RuSc$_{2}$P (space group Amm2) by DFT-r2SCAN => EFG V$_{zz}$ (Ru) 5.82 ×10²¹ V/m², ruthenium electric field gradient (EFG) asymmetry parameter 0.95, modulus of the ruthenium nuclear quadrupole coupling e²Qq/h 64.8 MHz, highest-frequency Ru NQR line 17.3 MHz, EFG V$_{zz}$ (P) -2.25 ×10²¹ V/m², phosphorus electric field gradient (EFG) asymmetry parameter 0.01